First-principles data

compound & case & functional & remark & ΔE_B(Si 2p) referenced to the average line position inside the silicon [eV] \\
\hline
Si₄O₅N₂ layer on the (001) surface of silicon & Si atom (bonded to 3 O at 1.61 to 1.63 Å and 1 N at 1.71 Å; 5.3 Å into the amorphous Si4O5N2 from the interface) in a stack & HSE06 ΔSCF & atoms' shifts narrowly missed their lab check; one small model of the interface; the frozen core made Si's shifts 12% too large in test molecules; includes this model's interface dipole & 3.55 \\